DFT results

- hexagonal gallium mononitride (GaN) [P6₃mc, no. 186], wurtzite-type, uniaxial tension along [0001] superimposed on a constant 4 GPa hydrostatic pressure, other stresses relaxed, stress and strain excluding the hydrostatic preload: PBEsol true tensile stress (at 15% tensile strain) 38.6 GPa, true tensile stress (at 16.2% tensile strain) 38.3 GPa, true tensile stress (at 17.5% tensile strain) 37.1 GPa
- tetragonal titanium monoaluminide (TiAl) [P4/mmm, no. 123], L10 structure, in tension along [001], other stresses relaxed: RPBE (remark: past the first instability in r2SCAN) true tensile stress (at 20% tensile strain) 20.5 GPa, true tensile stress (at 22.5% tensile strain) 22.3 GPa, true tensile stress (at 25% tensile strain) 23.8 GPa, true tensile stress (at 27.5% tensile strain) 24.9 GPa, true tensile stress (at 30% tensile strain) 25.8 GPa, true tensile stress (at 32.5% tensile strain) 26.3 GPa
- cubic wolfram (W) [Im3̄m, no. 229], uniaxial tension along [111] superimposed on a constant hydrostatic pressure of 4 GPa, other stress components relaxed, stress and strain relative to the hydrostatic state: PBEsol true tensile stress (at 1% tensile strain) 3.84 GPa, true tensile stress (at 2.5% tensile strain) 8.95 GPa, true tensile stress (at 5% tensile strain) 16.5 GPa, true tensile stress (at 7.5% tensile strain) 22.7 GPa, true tensile stress (at 10% tensile strain) 27.1 GPa, true tensile stress (at 12.5% tensile strain) 31.1 GPa
- TaN [P-6m2], WC-type structure, under a constant hydrostatic pressure of 8 GPa, in tension along [0001], other stresses relaxed, stress and strain counted from the hydrostatic state: r2SCAN (remark: past the first instability in r2SCAN) true tensile stress (at 17.5% tensile strain) 103.3 GPa, true tensile stress (at 20% tensile strain) 111.6 GPa, true tensile stress (at 22.5% tensile strain) 118.5 GPa, true tensile stress (at 25% tensile strain) 124.1 GPa, true tensile stress (at 27.5% tensile strain) 128.3 GPa, true tensile stress (at 30% tensile strain) 130.9 GPa
- LiTaO3 [R3c], LiNbO3-type structure, in tension along [2-1-13], other stresses relaxed: PBEsol true tensile stress (at 1% tensile strain) 2.24 GPa, true tensile stress (at 2.5% tensile strain) 5.44 GPa, true tensile stress (at 5% tensile strain) 9.99 GPa, true tensile stress (at 7.5% tensile strain) 12.7 GPa, true tensile stress (at 8.8% tensile strain) 13.2 GPa, true tensile stress (at 10% tensile strain) 12.7 GPa
- cubic gallium monoarsenide (GaAs) [F4̄3m, no. 216], under [210] uniaxial tensile stress: PBEsol true tensile stress (at 25% tensile strain) 11.8 GPa
- aluminium nitride (AlN) [P6₃mc, no. 186], ordered substitutional alloy with Y occupying 1/6 of the Al sites, B4 parent lattice, cell formula Al₅YN₆, cell symmetry P31m, total charge 0, tensile axis [0001], uniaxial stress conditions: PBEsol true tensile stress (at 15% tensile strain) 31.7 GPa, true tensile stress (at 15.6% tensile strain) 31.9 GPa, true tensile stress (at 16% tensile strain) 31.9 GPa, true tensile stress (at 16.2% tensile strain) 31.3 GPa
- tetragonal tungsten silicide (WSi₂) [I4/mmm, no. 139], C11b-type structure, uniaxially strained normal to (100), without Poisson contraction: PBEsol true tensile stress (at 1.2% tensile strain) 5.16 GPa, true tensile stress (at 3% tensile strain) 12.2 GPa, true tensile stress (at 6% tensile strain) 22.1 GPa, true tensile stress (at 9% tensile strain) 30.1 GPa, true tensile stress (at 12% tensile strain) 36.5 GPa, true tensile stress (at 15% tensile strain) 41.2 GPa
- cubic indium monophosphide (InP) [F4̄3m, no. 216], under [100] uniaxial tensile stress: RPBE true tensile stress (at 1% tensile strain) 0.55 GPa, true tensile stress (at 2.5% tensile strain) 1.41 GPa, true tensile stress (at 5% tensile strain) 2.94 GPa, true tensile stress (at 7.5% tensile strain) 4.52 GPa, true tensile stress (at 10% tensile strain) 6.16 GPa, true tensile stress (at 12.5% tensile strain) 7.79 GPa
- cubic elemental tantalum (Ta) [Im3̄m, no. 229], under [110] uniaxial tensile stress: RPBE (remark: past the first instability in r2SCAN) true tensile stress (at 10% tensile strain) 13.0 GPa, true tensile stress (at 12.5% tensile strain) 16.5 GPa, true tensile stress (at 15% tensile strain) 20.3 GPa, true tensile stress (at 17.5% tensile strain) 23.4 GPa, true tensile stress (at 20% tensile strain) 25.9 GPa, true tensile stress (at 22.5% tensile strain) 27.7 GPa
- rhombohedral lithium metaniobate (LiNbO₃) [R3c, no. 161], structure type LiNbO₃, tensile axis ∥ [0001], other σij = 0: RPBE (remark: past the first instability in r2SCAN) true tensile stress (at 12.5% tensile strain) 16.2 GPa, true tensile stress (at 15% tensile strain) 17.1 GPa, true tensile stress (at 17.5% tensile strain) 17.1 GPa, true tensile stress (at 20% tensile strain) 16.8 GPa
- cubic germanium (Ge) [Fd3̄m, no. 227], under [100] uniaxial tensile stress: PBEsol true tensile stress (at 15% tensile strain) 12.2 GPa, true tensile stress (at 17.5% tensile strain) 13.5 GPa, true tensile stress (at 20% tensile strain) 14.5 GPa, true tensile stress (at 22.5% tensile strain) 15.3 GPa, true tensile stress (at 23.7% tensile strain) 15.4 GPa, true tensile stress (at 25% tensile strain) 15.3 GPa
- cubic ruthenium monoaluminide (RuAl) [Pm3̄m, no. 221], under uniaxial strain perpendicular to (100), in-plane lattice parameters fixed: PBEsol (remark: the structure may change to another form before the highest stress; past the first instability in r2SCAN) true tensile stress (at 27% tensile strain) 35.6 GPa, true tensile stress (at 30% tensile strain) 35.6 GPa, true tensile stress (at 33% tensile strain) 35.9 GPa, true tensile stress (at 36% tensile strain) 36.5 GPa, true tensile stress (at 39% tensile strain) 37.3 GPa, true tensile stress (at 42% tensile strain) 38.1 GPa
- cubic boron monoarsenide (BAs) [F4̄3m, no. 216], under [110] uniaxial tensile stress: r2SCAN true tensile stress (at 30% tensile strain) 32.4 GPa
- cubic aluminium (Al) [Fm3̄m, no. 225], under [100] uniaxial tensile stress: r2SCAN (remark: past the first instability in r2SCAN) true tensile stress (at 35% tensile strain) 15.2 GPa, true tensile stress (at 37.5% tensile strain) 14.9 GPa
- cubic molybdenum (Mo) [Im3̄m, no. 229], under [211] uniaxial tensile stress: RPBE true tensile stress (at 15% tensile strain) 23.8 GPa, true tensile stress (at 17.5% tensile strain) 25.2 GPa, true tensile stress (at 19.2% tensile strain) 25.5 GPa, true tensile stress (at 20% tensile strain) 25.4 GPa, true tensile stress (at 21.2% tensile strain) 24.8 GPa, true tensile stress (at 22.5% tensile strain) 22.2 GPa
- trigonal Pd₂Al₃ [P3̄m1, no. 164], D513 structure, in tension along [0001], other stresses relaxed: r2SCAN true tensile stress (at 1% tensile strain) 2.32 GPa, true tensile stress (at 2.5% tensile strain) 5.42 GPa, true tensile stress (at 5% tensile strain) 9.41 GPa, true tensile stress (at 7.5% tensile strain) 12.3 GPa, true tensile stress (at 10% tensile strain) 14.3 GPa, true tensile stress (at 12.5% tensile strain) 15.7 GPa
- Rh [Fm-3m], in uniaxial strain normal to (111), lateral lattice held: RPBE (remark: past the first instability in r2SCAN) true tensile stress (at 12% tensile strain) 31.9 GPa, true tensile stress (at 15% tensile strain) 34.3 GPa, true tensile stress (at 18% tensile strain) 35.3 GPa, true tensile stress (at 21% tensile strain) 35.5 GPa, true tensile stress (at 24% tensile strain) 34.9 GPa, true tensile stress (at 27% tensile strain) 33.8 GPa
- carbon (C) [Fd3̄m, no. 227], ordered substitutional alloy with Sn occupying 1/16 of the C sites, C₁₅Sn (F4̄3m), uncharged cell, stretched in the [111] direction with all other strains free to relax: PBEsol true tensile stress (at 6.2% tensile strain) 18.0 GPa, true tensile stress (at 7.5% tensile strain) 15.5 GPa
- cubic elemental silicon (Si) [Fd3̄m, no. 227], uniaxial tension along [111] superimposed on a constant hydrostatic pressure of 4 GPa, other stress components relaxed, stress and strain relative to the hydrostatic state: PBEsol true tensile stress (at 15% tensile strain) 22.6 GPa, true tensile stress (at 17.5% tensile strain) 23.9 GPa, true tensile stress (at 20% tensile strain) 24.4 GPa, true tensile stress (at 22.5% tensile strain) 24.3 GPa, true tensile stress (at 25% tensile strain) 23.7 GPa
- cubic titanium(III) nitride (TiN) [Fm3̄m, no. 225], uniaxial tension along [111] superimposed on a constant hydrostatic pressure of 4 GPa, other stress components relaxed, stress and strain relative to the hydrostatic state: PBEsol true tensile stress (at 15% tensile strain) 60.7 GPa
- NiAl [Pm-3m], in uniaxial strain normal to (100), lateral lattice held: r2SCAN (remark: run without spin, though a magnetic state lies lower at the highest stress) true tensile stress (at 1.2% tensile strain) 2.66 GPa, true tensile stress (at 3% tensile strain) 6.14 GPa, true tensile stress (at 6% tensile strain) 11.1 GPa, true tensile stress (at 9% tensile strain) 15.1 GPa, true tensile stress (at 12% tensile strain) 18.4 GPa, true tensile stress (at 15% tensile strain) 21.2 GPa
- tetragonal barium metatitanate (BaTiO₃) [P4mm, no. 99], tetragonal perovskite structure, in tension along [100], other stresses relaxed: RPBE (remark: in r2SCAN the structure is unstable, or nearly so, even before it's strained) true tensile stress (at 1% tensile strain) 1.32 GPa, true tensile stress (at 2.5% tensile strain) 3.36 GPa, true tensile stress (at 5% tensile strain) 6.50 GPa, true tensile stress (at 7.5% tensile strain) 9.13 GPa, true tensile stress (at 10% tensile strain) 11.2 GPa, true tensile stress (at 12.5% tensile strain) 12.9 GPa
- SiO2 [P3121], α-quartz structure, in uniaxial strain normal to (11-20), lateral lattice held: PBEsol true tensile stress (at 15% tensile strain) 19.5 GPa, true tensile stress (at 18% tensile strain) 24.9 GPa, true tensile stress (at 21% tensile strain) 29.9 GPa, true tensile stress (at 24% tensile strain) 34.2 GPa, true tensile stress (at 27% tensile strain) 37.9 GPa, true tensile stress (at 30% tensile strain) 40.6 GPa
- cubic copper (Cu) [Fm3̄m, no. 225], under uniaxial strain perpendicular to (100), in-plane lattice parameters fixed: PBEsol (remark: past the first instability in r2SCAN) true tensile stress (at 18% tensile strain) 23.5 GPa, true tensile stress (at 21% tensile strain) 25.2 GPa, true tensile stress (at 24% tensile strain) 26.6 GPa, true tensile stress (at 27% tensile strain) 27.5 GPa, true tensile stress (at 30% tensile strain) 28.0 GPa, true tensile stress (at 33% tensile strain) 28.2 GPa
- cubic iridium (Ir) [Fm3̄m, no. 225], under [100] uniaxial tensile stress: r2SCAN (remark: past the first instability in r2SCAN) true tensile stress (at 27.5% tensile strain) 51.0 GPa, true tensile stress (at 30% tensile strain) 50.1 GPa
- cubic cobalt disilicide (CoSi₂) [Fm3̄m, no. 225], C1 (fluorite) structure, hydrostatic pressure held at 4 GPa, pulled along [111] with the remaining stresses relaxed to that hydrostatic state, stress and strain zeroed after pressurization: r2SCAN (remark: the structure may change to another form before the highest stress) true tensile stress (at 22.5% tensile strain) 34.7 GPa
- Ru [P63/mmc], under a constant hydrostatic tension of 2 GPa, in tension along [0001], other stresses relaxed, stress and strain counted from the hydrostatic state: RPBE (remark: past the first instability in r2SCAN) true tensile stress (at 22.5% tensile strain) 43.7 GPa
- orthorhombic nickel monosilicide (NiSi) [Pnma, no. 62], isostructural with MnP, axes chosen so that b < a < c, pulled parallel to [010], only the axial stress nonzero: r2SCAN (remark: not well converged with the k-mesh, so an early peak may not be real) true tensile stress (at 1% tensile strain) 1.08 GPa, true tensile stress (at 2.5% tensile strain) 2.85 GPa, true tensile stress (at 5% tensile strain) 6.00 GPa, true tensile stress (at 7.5% tensile strain) 9.87 GPa, true tensile stress (at 8.8% tensile strain) 11.5 GPa, true tensile stress (at 10% tensile strain) 12.1 GPa
- cubic cadmium(II) telluride (CdTe) [F4̄3m, no. 216], under [100] uniaxial tensile stress: RPBE true tensile stress (at 30% tensile strain) 8.44 GPa
- cubic tantalum(IV) carbide (TaC) [Fm3̄m, no. 225], under [100] uniaxial tensile stress: PBEsol (remark: past the first instability in r2SCAN) true tensile stress (at 7.5% tensile strain) 37.0 GPa, true tensile stress (at 10% tensile strain) 42.3 GPa, true tensile stress (at 12.5% tensile strain) 45.1 GPa, true tensile stress (at 15% tensile strain) 45.7 GPa, true tensile stress (at 17.5% tensile strain) 45.3 GPa, true tensile stress (at 20% tensile strain) 44.1 GPa
- RuSi [Pm-3m], in tension along [100], other stresses relaxed: PBEsol (remark: past the first instability in r2SCAN) true tensile stress (at 8.8% tensile strain) 27.5 GPa, true tensile stress (at 10% tensile strain) 27.7 GPa, true tensile stress (at 12.5% tensile strain) 26.9 GPa